DFT results

r2SCAN meta-GGA gives asymmetric CSL grain boundary in bcc Mo (Σ = 27, 35.4°, (1 -4 1)/(-11 -4 5)) with an C interstitial (site ranked 7 of 67 from the most stable by a learned potential, 0.79 solute atoms per nm²) (remark: not checked against measurements) a segregation energy E_seg, referenced to the lowest-energy site in bulk Mo (negative means segregation is favorable) of -2.06 eV.